Calculated properties

Q: What does a mean-field microkinetic model on rev-vdW-DF2 (worse than guessing on published processes) give for thermal ALD of Mo5Si3 on its own Si-terminated (110) face with Mo(N(CH3)2)4 in the first half-cycle and SiH3Cl in the second (doses: 10 Pa for 2 s then 100 Pa for 10 s, with 5 s purges) (remark: this model missed its lab check; growth from the precursor alone may be false; the model has no sink for the precursor's carbon, so any that stays limits growth; saturation is unsure, as dense layers rebuild the surface; no growth of Mo5Si3, with solid C favoured; that may be false, as this functional puts deposition too far uphill)?
A: The net Mo deposition per ALD cycle at 100 °C is 0.00 atoms/nm² and the net Si deposition per ALD cycle at 100 °C is 0.00 atoms/nm².

Task: estimate the result of a mean-field microkinetic model on optB88-vdW//rev-vdW-DF2 (worse than guessing on published processes) for thermal ALD of MoSi2 on Mo/Si-terminated tetragonal MoSi2(110) from MoF6, then SiH3N(CH3)2 (doses: 10 Pa for 2 s then 100 Pa for 10 s, with 5 s purges) (remark: this model missed its lab check; some by-products' volatility is assumed; saturation is unsure, as dense layers rebuild the surface; self-limited growth, with solid C favoured; the amount may depend on the film's assumed reach).
Answer: net Mo deposition per ALD cycle at 300 °C 3.4 atoms/nm², net Si deposition per ALD cycle at 300 °C 6.7 atoms/nm², net Mo deposition per ALD cycle at 400 °C 8.9 atoms/nm² and net Si deposition per ALD cycle at 400 °C 18 atoms/nm²